Relaxed structures from a DFT study of Co on Si's site in SiC (F-43m)

They can include metastable forms and reference structures, such as a clean host or a free molecule. Learned potentials proposed many of the starting structures, and made any amorphous part.

A periodic cell (C108CoSi107, charge +1), relaxed in HSE06:
216
Lattice="0 13.0701 0 -13.0701 0 0 0 0 13.0701" pbc="T T T"
Si -8.708 0 -0.001
Si -4.362 0 -0.001
Co 0 0 -0.001
Si -6.535 2.18 -0.001
Si -2.185 2.185 0.026
Si -4.357 4.357 0.003
Si 0 4.362 -0.001
Si -10.891 6.535 -0.001
Si -6.535 6.535 -0.001
Si -2.179 6.535 -0.001
Si -8.713 8.713 0.003
Si 0 8.708 -0.001
Si -10.885 10.886 0.026
Si -6.535 10.891 -0.001
C -11.991 1.079 1.078
C -7.624 1.089 1.088
C -3.274 1.092 1.091
C -9.809 3.261 1.087
C -5.447 3.268 1.088
C -1.092 3.274 1.091
C -11.981 5.446 1.088
C -7.626 5.444 1.088
C -3.268 5.447 1.088
C -9.802 7.623 1.088
C -5.444 7.626 1.088
C -1.089 7.625 1.088
C -11.978 9.796 1.091
C -7.623 9.802 1.088
C -3.261 9.809 1.087
C -9.796 11.978 1.091
C -5.446 11.982 1.088
C -1.079 11.991 1.078
Si -6.535 0 2.178
Si -2.185 0.027 2.184
Si -8.713 2.177 2.175
Si -4.364 2.184 2.183
Si -0.027 2.185 2.184
Si -10.893 4.357 2.175
Si -6.536 4.358 2.178
Si -2.183 4.365 2.183
Si -8.712 6.534 2.178
Si -4.357 6.537 2.178
Si 0 6.535 2.178
Si -10.886 8.706 2.183
Si -6.534 8.713 2.178
Si -2.176 8.713 2.175
Si -13.043 10.886 2.184
Si -8.705 10.887 2.183
Si -4.357 10.894 2.175
Si -10.885 13.043 2.184
C -9.809 1.089 3.26
C -5.447 1.09 3.267
C -1.092 1.092 3.273
C -11.982 3.261 3.26
C -7.627 3.266 3.265
C -3.268 3.269 3.267
C -9.804 5.444 3.265
C -5.446 5.446 3.266
C -1.089 5.447 3.267
C -11.98 7.623 3.267
C -7.624 7.624 3.266
C -3.266 7.627 3.265
C -9.802 9.802 3.267
C -5.443 9.804 3.265
C -1.088 9.809 3.26
C -11.978 11.978 3.273
C -7.623 11.981 3.267
C -3.261 11.982 3.26
Si -4.357 0.004 4.356
Si 0 0 4.361
Si -10.893 2.177 4.356
Si -6.536 2.179 4.356
Si -2.183 2.184 4.364
Si -8.714 4.357 4.355
Si -4.358 4.359 4.358
Si -0.004 4.357 4.356
Si -10.891 6.534 4.356
Si -6.535 6.535 4.356
Si -2.179 6.537 4.356
Si -13.066 8.713 4.356
Si -8.711 8.712 4.358
Si -4.356 8.714 4.355
Si -10.886 10.887 4.364
Si -6.533 10.891 4.356
Si -2.176 10.894 4.356
Si -8.713 13.067 4.356
C -11.981 1.089 5.445
C -7.626 1.089 5.443
C -3.268 1.09 5.446
C -9.804 3.266 5.442
C -5.446 3.267 5.445
C -1.089 3.268 5.446
C -11.981 5.444 5.443
C -7.625 5.446 5.444
C -3.267 5.446 5.445
C -9.803 7.624 5.445
C -5.445 7.625 5.444
C -1.089 7.626 5.443
C -11.98 9.802 5.446
C -7.624 9.803 5.445
C -3.266 9.804 5.442
C -9.802 11.981 5.446
C -5.444 11.981 5.443
C -1.089 11.982 5.445
Si -10.891 0 6.534
Si -6.535 0 6.534
Si -2.179 0 6.534
Si -8.712 2.179 6.533
Si -4.357 2.179 6.535
Si 0 2.18 6.534
Si -10.891 4.358 6.533
Si -6.535 4.358 6.534
Si -2.179 4.358 6.535
Si -8.713 6.535 6.534
Si -4.357 6.535 6.534
Si 0 6.535 6.534
Si -10.891 8.713 6.535
Si -6.535 8.713 6.534
Si -2.179 8.713 6.533
Si -8.712 10.891 6.535
Si -4.357 10.891 6.533
Si 0 10.891 6.534
C -9.802 1.09 7.622
C -5.444 1.089 7.625
C -1.089 1.089 7.623
C -11.98 3.268 7.622
C -7.624 3.267 7.623
C -3.266 3.266 7.626
C -9.803 5.446 7.623
C -5.445 5.446 7.624
C -1.089 5.444 7.625
C -11.981 7.626 7.625
C -7.625 7.625 7.624
C -3.267 7.624 7.623
C -9.804 9.804 7.626
C -5.446 9.803 7.623
C -1.089 9.802 7.622
C -11.981 11.982 7.623
C -7.626 11.981 7.625
C -3.268 11.981 7.622
Si -8.713 0.004 8.712
Si 0 0 8.707
Si -10.886 2.184 8.704
Si -6.533 2.179 8.711
Si -2.176 2.177 8.712
Si -13.066 4.357 8.712
Si -8.711 4.359 8.71
Si -4.356 4.357 8.713
Si -10.891 6.537 8.712
Si -6.535 6.535 8.712
Si -2.179 6.534 8.712
Si -8.714 8.714 8.713
Si -4.358 8.712 8.71
Si -0.004 8.713 8.712
Si -10.893 10.894 8.712
Si -6.536 10.891 8.712
Si -2.183 10.887 8.704
Si -4.357 13.067 8.712
C -11.978 1.092 9.795
C -7.623 1.09 9.801
C -3.261 1.089 9.808
C -9.802 3.269 9.801
C -5.443 3.266 9.803
C -1.088 3.261 9.808
C -11.98 5.447 9.801
C -7.624 5.446 9.802
C -3.266 5.444 9.803
C -9.804 7.627 9.803
C -5.446 7.624 9.802
C -1.089 7.623 9.801
C -11.982 9.809 9.808
C -7.627 9.804 9.803
C -3.268 9.802 9.801
C -9.809 11.982 9.808
C -5.447 11.981 9.801
C -1.092 11.978 9.795
Si -10.885 0.027 10.884
Si -6.535 0 10.89
Si -13.043 2.185 10.884
Si -8.705 2.184 10.885
Si -4.357 2.177 10.893
Si -10.886 4.365 10.885
Si -6.533 4.358 10.89
Si -2.176 4.357 10.893
Si -8.712 6.537 10.89
Si -4.357 6.534 10.89
Si 0 6.535 10.89
Si -10.893 8.713 10.893
Si -6.536 8.713 10.89
Si -2.183 8.706 10.885
Si -8.713 10.894 10.893
Si -4.364 10.887 10.885
Si -0.027 10.886 10.884
Si -2.185 13.043 10.884
C -9.796 1.092 11.977
C -5.445 1.089 11.98
C -1.079 1.079 11.99
C -11.978 3.274 11.977
C -7.623 3.268 11.98
C -3.261 3.261 11.981
C -9.802 5.447 11.98
C -5.444 5.444 11.98
C -1.089 5.446 11.98
C -11.981 7.625 11.98
C -7.626 7.626 11.98
C -3.268 7.623 11.98
C -9.809 9.809 11.981
C -5.447 9.802 11.98
C -1.092 9.796 11.977
C -11.991 11.991 11.99
C -7.624 11.981 11.98
C -3.274 11.978 11.977
Si -10.885 2.185 13.042
Si -2.185 10.886 13.042
Si -8.713 4.357 13.065
Si -4.357 8.713 13.065

A periodic cell (C108CoSi107, net moment 1 μB), relaxed in HSE06:
216
Lattice="0 13.0701 0 -13.0701 0 0 0 0 13.0701" pbc="T T T"
Si -10.886 2.175 0.005
Si -6.537 2.18 0
Si -2.198 2.192 0.004
Si -8.711 4.359 0
Si -4.364 4.364 0
Si -0.002 4.353 0.002
Si -10.892 6.534 0
Si -6.535 6.535 -0.001
Si -2.178 6.534 -0.001
Si -8.707 8.706 -0.001
Si -8.712 13.068 0.001
C -11.93 1.118 1.148
C -7.623 1.09 1.09
C -3.283 1.098 1.091
C -9.795 3.273 1.092
C -5.451 3.272 1.09
C -1.092 3.267 1.09
C -11.981 5.444 1.089
C -7.623 5.449 1.09
C -3.268 5.447 1.089
C -9.801 7.622 1.089
C -5.444 7.624 1.089
C -1.088 7.625 1.087
C -11.973 9.8 1.086
C -7.621 9.799 1.09
C -3.27 9.803 1.085
C -9.794 11.977 1.092
C -5.448 11.981 1.088
C -1.15 11.952 1.118
Si -10.875 0.002 2.186
Si -6.536 0.001 2.179
Si -2.192 0.032 2.185
Si -13.065 2.179 2.178
Si -8.711 2.179 2.182
Si -4.366 2.185 2.182
Si -10.891 4.356 2.18
Si -6.537 4.36 2.18
Si -2.178 4.358 2.179
Si -8.713 6.535 2.179
Si -4.355 6.537 2.178
Si 0.001 6.534 2.177
Si -10.887 8.71 2.178
Si -6.533 8.713 2.178
Si -2.176 8.716 2.172
Si -13.039 10.896 2.173
Si -8.709 10.89 2.179
Si -4.358 10.895 2.175
C -9.787 1.089 3.281
C -5.449 1.092 3.27
C -1.089 1.095 3.27
C -11.981 3.274 3.275
C -7.623 3.27 3.27
C -3.269 3.27 3.268
C -9.802 5.447 3.269
C -5.445 5.448 3.268
C -1.089 5.447 3.268
C -11.98 7.624 3.266
C -7.623 7.624 3.267
C -3.265 7.628 3.265
C -9.8 9.801 3.268
C -5.443 9.803 3.266
C -1.087 9.812 3.258
C -11.973 11.984 3.27
C -7.621 11.98 3.27
C -3.27 11.984 3.267
Si -13.069 0.002 4.355
Si -8.707 0 4.363
Si -4.36 0.006 4.359
Si -10.889 2.179 4.357
Si -6.537 2.181 4.36
Si -2.179 2.183 4.359
Si -8.714 4.357 4.358
Si -4.357 4.359 4.357
Si 0.001 4.359 4.359
Si -10.891 6.534 4.358
Si -6.534 6.536 4.357
Si -2.177 6.537 4.355
Si -13.065 8.715 4.354
Si -8.712 8.712 4.357
Si -4.354 8.715 4.355
Si -10.887 10.891 4.359
Si -6.533 10.891 4.356
Si -2.176 10.897 4.354
C -11.98 1.089 5.445
C -3.267 1.091 5.446
C -9.802 3.268 5.448
C -5.446 3.27 5.446
C -1.089 3.269 5.448
C -11.981 5.447 5.448
C -7.624 5.447 5.446
C -3.266 5.448 5.445
C -9.802 7.624 5.446
C -5.444 7.625 5.444
C -1.088 7.627 5.442
C -11.98 9.803 5.445
C -7.623 9.802 5.445
C -3.265 9.804 5.441
C -9.801 11.98 5.448
C -5.444 11.981 5.445
C -1.088 11.982 5.444
C -7.622 1.09 5.45
Si -10.892 -0.001 6.536
Si -6.535 0 6.534
Si -2.178 0 6.535
Si -8.714 2.178 6.537
Si -4.358 2.18 6.535
Si 0 2.178 6.536
Si -10.892 4.356 6.536
Si -6.536 4.357 6.535
Si -2.179 4.357 6.535
Si -8.714 6.534 6.535
Si -4.356 6.536 6.534
Si 0.001 6.535 6.534
Si -10.891 8.712 6.535
Si -6.534 8.713 6.533
Si -2.177 8.714 6.533
Si -8.713 10.89 6.535
Si -4.355 10.891 6.533
Si 0.001 10.892 6.535
C -9.804 1.089 7.625
C -5.449 1.09 7.62
C -1.089 1.088 7.625
C -11.982 3.265 7.626
C -7.625 3.268 7.624
C -3.268 3.269 7.623
C -9.803 5.445 7.624
C -5.446 5.446 7.623
C -1.089 5.445 7.624
C -11.981 7.621 7.622
C -7.624 7.623 7.623
C -3.266 7.624 7.621
C -9.802 9.801 7.623
C -5.445 9.802 7.621
C -1.089 9.802 7.622
C -11.981 11.98 7.625
C -7.623 11.98 7.621
C -3.268 11.98 7.622
Si -8.711 -0.001 8.711
Si -4.364 -0.001 8.705
Si -10.894 2.175 8.717
Si -6.536 2.179 8.712
Si -2.183 2.175 8.713
Si -8.715 4.355 8.714
Si -4.358 4.357 8.712
Si 0 4.354 8.716
Si -10.892 6.533 8.713
Si -6.536 6.534 8.712
Si -2.179 6.534 8.712
Si -8.714 8.711 8.712
Si -4.357 8.712 8.71
Si 0.001 8.71 8.71
Si -10.891 10.889 8.713
Si -6.537 10.889 8.709
Si -2.178 10.891 8.712
Si -0.002 13.068 8.716
C -11.983 1.083 9.809
C -7.624 1.089 9.801
C -3.284 1.088 9.789
C -9.804 3.265 9.804
C -5.449 3.269 9.8
C -1.094 3.262 9.807
C -11.982 5.443 9.804
C -7.625 5.445 9.801
C -3.268 5.446 9.801
C -9.802 7.621 9.801
C -5.446 7.623 9.8
C -1.089 7.622 9.8
C -11.981 9.795 9.795
C -7.623 9.799 9.799
C -3.269 9.801 9.8
C -9.795 11.978 9.797
C -5.451 11.979 9.797
C -1.092 11.979 9.802
Si -6.537 -0.001 10.889
Si -8.713 2.177 10.892
Si -4.361 2.18 10.889
Si 0 2.167 10.902
Si -10.894 4.352 10.894
Si -6.536 4.358 10.89
Si -2.183 4.356 10.894
Si -8.714 6.533 10.891
Si -4.358 6.534 10.889
Si 0 6.534 10.892
Si -10.889 8.713 10.891
Si -6.537 8.709 10.889
Si -2.179 8.71 10.886
Si -13.065 10.892 10.89
Si -8.711 10.887 10.891
Si -4.366 10.888 10.884
Si -10.886 13.064 10.894
Si -2.198 13.065 10.877
C -9.799 1.088 11.982
C -5.448 1.09 11.979
C -1.18 1.115 11.954
C -11.983 3.261 11.986
C -7.624 3.269 11.98
C -3.284 3.28 11.981
C -9.804 5.444 11.981
C -5.449 5.449 11.979
C -1.089 5.444 11.981
C -11.98 7.624 11.98
C -7.622 7.619 11.979
C -3.267 7.623 11.978
C -9.787 9.788 11.981
C -5.449 9.799 11.978
C -1.089 9.799 11.974
C -11.93 11.922 11.951
C -7.623 11.979 11.98
C -3.283 11.978 11.971
Co -13.067 0.024 13.045
Si -2.192 10.884 13.037
Si -4.363 0.001 13.068
Si -13.069 8.714 13.068
Si -4.36 8.71 13.064
Si -10.875 10.883 13.067
Si -6.536 10.89 13.069

A periodic cell (C108CoSi107, charge -1, net moment 2 μB), relaxed in HSE06:
216
Lattice="0 13.0701 0 -13.0701 0 0 0 0 13.0701" pbc="T T T"
Si -4.348 0.001 0.002
Si -6.535 2.177 -0.001
Si -2.177 2.189 0.006
Si -4.361 4.361 0
Si 0 4.36 -0.001
Si -6.535 6.534 -0.001
Si -2.179 6.537 0
Si -4.361 8.709 0.002
Si 0 8.716 -0.001
Si -6.535 10.893 -0.001
Si -2.172 10.887 0.019
C -7.626 1.089 1.087
C -3.267 1.092 1.092
C -11.956 1.168 1.11
C -9.793 3.279 1.084
C -5.448 3.268 1.09
C -1.096 3.286 1.094
C -11.98 5.449 1.089
C -7.622 5.448 1.088
C -3.272 5.451 1.091
C -9.8 7.623 1.089
C -5.452 7.621 1.089
C -1.091 7.623 1.09
C -11.98 9.796 1.088
C -7.624 9.802 1.088
C -3.284 9.785 1.09
C -9.807 11.977 1.082
C -5.445 11.981 1.089
C -1.152 11.916 1.151
Si -6.535 0 2.176
Si -8.718 2.179 2.172
Si -4.355 2.176 2.177
Si -0.009 2.188 2.173
Si -10.892 4.356 2.176
Si -6.536 4.356 2.178
Si -2.181 4.364 2.18
Si -8.714 6.535 2.177
Si -4.36 6.537 2.179
Si -0.001 6.537 2.179
Si -10.895 8.715 2.174
Si -6.537 8.714 2.178
Si -2.182 8.713 2.181
Si -8.719 10.894 2.172
Si -4.355 10.89 2.18
Si -0.02 10.887 2.17
Si -10.911 13.068 2.156
Si -2.174 13.051 2.172
C -9.808 1.089 3.26
C -5.448 1.09 3.268
C -1.093 1.091 3.265
C -11.985 3.279 3.275
C -7.626 3.267 3.266
C -3.269 3.27 3.268
C -9.802 5.446 3.267
C -5.448 5.445 3.268
C -1.092 5.451 3.271
C -11.98 7.623 3.269
C -7.625 7.624 3.267
C -3.272 7.622 3.271
C -9.803 9.803 3.265
C -5.449 9.801 3.269
C -1.09 9.785 3.282
C -11.987 11.978 3.261
C -7.626 11.981 3.265
C -3.283 11.982 3.282
Si -0.003 0 4.347
Si -10.897 10.894 4.349
Si -8.718 0 4.351
Si -10.897 2.179 4.351
Si -6.536 2.178 4.355
Si -2.178 2.175 4.353
Si -8.715 4.356 4.354
Si -4.358 4.356 4.357
Si -0.001 4.36 4.359
Si -10.892 6.535 4.355
Si -6.536 6.535 4.356
Si -2.18 6.537 4.359
Si -8.715 8.715 4.354
Si -4.358 8.714 4.357
Si -0.003 8.709 4.361
Si -6.536 10.893 4.356
Si -2.181 10.89 4.354
Si -4.361 13.068 4.36
C -11.982 1.089 5.443
C -7.626 1.089 5.443
C -3.269 1.09 5.447
C -9.803 3.267 5.443
C -5.447 3.267 5.446
C -1.091 3.268 5.446
C -11.981 5.447 5.447
C -7.624 5.445 5.445
C -3.269 5.445 5.447
C -9.802 7.624 5.444
C -5.447 7.623 5.446
C -11.981 9.803 5.445
C -7.625 9.802 5.444
C -3.27 9.801 5.449
C -9.804 11.981 5.443
C -5.45 11.981 5.449
C -1.09 11.981 5.444
C -1.09 7.621 5.451
Si -10.893 0 6.534
Si -6.535 0 6.534
Si -2.177 0 6.535
Si -8.715 2.178 6.533
Si -4.355 2.178 6.535
Si 0 2.177 6.534
Si -10.892 4.356 6.533
Si -6.535 4.356 6.534
Si -2.178 4.356 6.535
Si -8.713 6.535 6.533
Si -4.357 6.535 6.535
Si 0 6.534 6.534
Si -10.891 8.714 6.532
Si -6.535 8.714 6.534
Si -2.178 8.715 6.536
Si -8.713 10.893 6.532
Si -4.356 10.893 6.536
Si 0 10.893 6.534
C -9.801 1.09 7.621
C -5.444 1.089 7.624
C -1.088 1.089 7.625
C -11.979 3.268 7.622
C -7.623 3.267 7.622
C -3.267 3.267 7.625
C -9.801 5.445 7.621
C -5.446 5.445 7.623
C -1.089 5.448 7.621
C -11.98 7.621 7.617
C -7.623 7.623 7.622
C -3.268 7.624 7.624
C -9.8 9.801 7.62
C -5.445 9.802 7.624
C -1.089 9.803 7.623
C -11.98 11.981 7.624
C -7.62 11.981 7.619
C -3.266 11.981 7.625
Si -13.067 0.001 8.722
Si -4.352 0.001 8.717
Si -10.892 2.175 8.715
Si -6.533 2.178 8.713
Si -2.173 2.18 8.717
Si -13.069 4.361 8.708
Si -8.712 4.356 8.711
Si -4.355 4.356 8.713
Si -10.89 6.537 8.709
Si -6.534 6.535 8.712
Si -2.178 6.535 8.713
Si -13.067 8.71 8.708
Si -8.712 8.714 8.711
Si -4.355 8.715 8.714
Si -10.889 10.89 8.714
Si -6.533 10.893 8.712
Si -2.172 10.895 8.719
Si -8.709 13.068 8.708
C -11.977 1.091 9.803
C -7.622 1.09 9.8
C -3.262 1.09 9.807
C -9.8 3.27 9.8
C -5.444 3.267 9.801
C -1.085 3.28 9.792
C -7.622 5.445 9.799
C -3.268 5.447 9.801
C -11.978 5.451 9.797
C -9.798 7.622 9.797
C -5.445 7.624 9.801
C -1.09 7.623 9.799
C -11.979 9.786 9.786
C -7.62 9.801 9.799
C -3.266 9.803 9.803
C -9.787 11.982 9.786
C -5.444 11.981 9.803
C -1.082 11.978 9.808
Si -6.534 0 10.892
Si -2.158 0.001 10.912
Si -13.064 2.189 10.894
Si -8.715 2.176 10.891
Si -4.352 2.18 10.896
Si -10.889 4.364 10.888
Si -6.533 4.356 10.89
Si -2.178 4.356 10.891
Si -8.71 6.537 10.889
Si -4.356 6.535 10.891
Si 0.001 6.537 10.889
Si -10.888 8.713 10.888
Si -6.533 8.714 10.89
Si -2.174 8.716 10.894
Si -13.049 10.888 10.899
Si -8.715 10.89 10.888
Si -4.35 10.895 10.896
Si -10.895 13.051 10.896
C -11.915 11.916 11.92
C -9.802 1.091 11.975
C -5.444 1.089 11.981
C -1.114 1.171 11.958
C -11.975 3.286 11.974
C -7.622 3.268 11.978
C -3.278 3.281 11.984
C -5.448 5.448 11.979
C -1.09 5.449 11.979
C -9.798 5.451 11.977
C -11.979 7.623 11.978
C -7.618 7.621 11.979
C -3.27 7.623 11.979
C -9.785 9.785 11.979
C -5.446 9.802 11.98
C -1.089 9.797 11.98
C -7.625 11.981 11.979
C -3.262 11.978 11.986
Si -10.897 10.886 13.049
Si -8.721 0 13.066
Si -10.894 2.189 13.06
Si -8.709 4.361 13.067
Si -10.89 6.537 13.068
Si -8.708 8.709 13.066
Co -0.001 13.052 13.068

A periodic cell (C108CoSi107, charge -2, net moment 3 μB), relaxed in HSE06:
216
Lattice="0 13.0701 0 -13.0701 0 0 0 0 13.0701" pbc="T T T"
Si -8.724 0 -0.001
Si -4.346 0 -0.001
Co 0 0 -0.001
Si -10.901 2.169 0.021
Si -6.535 2.177 -0.001
Si 0 4.346 -0.001
Si -8.709 4.361 0.002
Si -10.893 6.535 -0.001
Si -6.535 6.535 -0.001
Si -2.177 6.535 -0.001
Si -4.361 8.709 0.002
Si 0 8.724 -0.001
Si -6.535 10.893 -0.001
Si -2.17 10.9 0.021
C -7.624 1.089 1.089
C -3.268 1.09 1.089
C -9.784 3.286 1.087
C -5.448 3.269 1.09
C -1.09 3.268 1.089
C -11.981 5.446 1.089
C -3.27 5.447 1.09
C -7.619 5.451 1.089
C -9.801 7.622 1.09
C -5.451 7.619 1.089
C -1.09 7.624 1.089
C -11.98 9.802 1.089
C -7.623 9.8 1.09
C -3.286 9.784 1.087
C -9.802 11.98 1.089
C -5.446 11.98 1.089
C -11.903 1.167 1.167
C -1.167 11.903 1.167
Si -10.901 0.022 2.169
Si -6.535 0 2.177
Si -13.048 2.169 2.169
Si -8.718 2.179 2.179
Si -4.35 2.173 2.172
Si -10.891 4.352 2.179
Si -6.535 4.356 2.177
Si -2.173 4.35 2.172
Si -8.714 6.535 2.177
Si -4.356 6.535 2.177
Si 0 6.535 2.177
Si -10.897 8.72 2.172
Si -6.535 8.714 2.177
Si -2.18 8.717 2.179
Si -8.72 10.897 2.172
Si -4.353 10.89 2.179
Si -0.022 10.9 2.169
Si -2.17 13.048 2.169
C -9.784 1.087 3.286
C -5.448 1.091 3.269
C -1.09 1.09 3.267
C -11.983 3.286 3.286
C -7.622 3.27 3.269
C -3.268 3.268 3.267
C -9.8 5.448 3.269
C -5.446 5.446 3.268
C -1.091 5.447 3.269
C -11.98 7.622 3.269
C -7.624 7.624 3.268
C -3.27 7.622 3.269
C -9.802 9.802 3.267
C -5.448 9.8 3.269
C -1.088 9.784 3.285
C -11.98 11.98 3.267
C -7.623 11.979 3.269
C -3.286 11.982 3.286
Si 0 0 4.345
Si -2.173 2.173 4.35
Si -10.897 10.897 4.35
Si -8.709 0.003 4.36
Si -10.891 2.179 4.352
Si -6.535 2.178 4.356
Si -13.067 4.361 4.36
Si -8.714 4.356 4.356
Si -4.355 4.355 4.354
Si -10.892 6.535 4.356
Si -6.535 6.535 4.356
Si -2.178 6.535 4.356
Si -8.715 8.715 4.354
Si -4.356 8.714 4.356
Si -0.003 8.709 4.36
Si -6.535 10.892 4.356
Si -2.18 10.89 4.352
Si -4.361 13.067 4.36
C -11.981 1.089 5.445
C -3.27 1.091 5.447
C -9.8 3.27 5.448
C -5.446 3.269 5.445
C -1.091 3.269 5.447
C -7.624 5.446 5.446
C -3.269 5.446 5.445
C -9.801 7.624 5.445
C -5.447 7.623 5.446
C -11.98 9.8 5.447
C -7.624 9.801 5.445
C -3.27 9.8 5.448
C -9.801 11.979 5.447
C -1.09 11.98 5.445
C -7.619 1.09 5.45
C -11.98 5.451 5.45
C -1.09 7.619 5.45
C -5.451 11.98 5.45
Si -10.893 0 6.534
Si -6.535 0 6.534
Si -2.177 0 6.534
Si -8.714 2.178 6.535
Si -4.356 2.178 6.534
Si 0 2.177 6.534
Si -10.892 4.356 6.535
Si -6.535 4.356 6.534
Si -2.178 4.356 6.534
Si -8.714 6.535 6.534
Si -4.356 6.535 6.534
Si 0 6.535 6.534
Si -10.892 8.714 6.534
Si -6.535 8.714 6.534
Si -2.178 8.714 6.534
Si -8.714 10.892 6.534
Si -4.356 10.892 6.535
Si 0 10.893 6.534
C -9.801 1.091 7.622
C -5.451 1.09 7.619
C -1.09 1.089 7.624
C -11.98 3.269 7.622
C -7.624 3.269 7.624
C -3.27 3.27 7.621
C -9.801 5.446 7.623
C -5.447 5.446 7.623
C -1.09 5.451 7.619
C -11.98 7.619 7.618
C -7.624 7.623 7.623
C -3.269 7.624 7.623
C -9.8 9.8 7.621
C -5.446 9.801 7.623
C -1.091 9.8 7.622
C -11.981 11.98 7.624
C -7.619 11.98 7.619
C -3.27 11.979 7.622
Si -4.361 0.003 8.709
Si 0 0 8.724
Si -10.897 2.173 8.719
Si -6.535 2.178 8.713
Si -2.18 2.179 8.717
Si -8.715 4.355 8.715
Si -4.356 4.356 8.713
Si -0.003 4.361 8.709
Si -10.892 6.535 8.713
Si -6.535 6.535 8.713
Si -2.178 6.535 8.713
Si -13.067 8.709 8.709
Si -8.714 8.714 8.713
Si -4.355 8.715 8.715
Si -10.891 10.89 8.717
Si -6.535 10.892 8.713
Si -2.173 10.897 8.719
Si -8.709 13.067 8.709
C -11.98 1.09 9.801
C -7.623 1.09 9.8
C -3.286 1.087 9.783
C -9.802 3.268 9.802
C -5.448 3.27 9.799
C -1.088 3.286 9.783
C -11.98 5.447 9.8
C -7.624 5.446 9.801
C -3.27 5.448 9.799
C -9.8 7.622 9.799
C -5.446 7.624 9.801
C -1.091 7.622 9.8
C -11.983 9.784 9.783
C -7.622 9.8 9.799
C -3.268 9.802 9.802
C -9.784 11.982 9.783
C -5.448 11.979 9.8
C -1.09 11.98 9.801
Si -6.535 0 10.892
Si -2.17 0.022 10.9
Si -8.72 2.173 10.897
Si -4.353 2.179 10.89
Si -0.022 2.169 10.9
Si -10.897 4.35 10.897
Si -6.535 4.356 10.891
Si -2.18 4.352 10.89
Si -8.714 6.535 10.891
Si -4.356 6.535 10.891
Si 0 6.535 10.892
Si -10.891 8.717 10.89
Si -6.535 8.714 10.891
Si -2.173 8.72 10.897
Si -13.048 10.9 10.9
Si -8.718 10.89 10.89
Si -4.35 10.897 10.897
Si -10.901 13.048 10.9
C -1.168 1.167 11.902
C -11.903 11.902 11.902
C -9.802 1.09 11.979
C -5.446 1.089 11.98
C -11.98 3.268 11.979
C -7.623 3.269 11.979
C -3.286 3.286 11.982
C -9.801 5.447 11.979
C -1.09 5.446 11.98
C -5.451 5.451 11.98
C -11.981 7.624 11.98
C -7.619 7.619 11.98
C -3.27 7.622 11.979
C -9.784 9.784 11.982
C -5.448 9.8 11.979
C -1.09 9.802 11.979
C -7.624 11.98 11.98
C -3.268 11.98 11.979
Si -2.17 2.169 13.048
Si -10.901 10.9 13.047
Si -4.361 4.361 13.067
Si -8.709 8.709 13.067
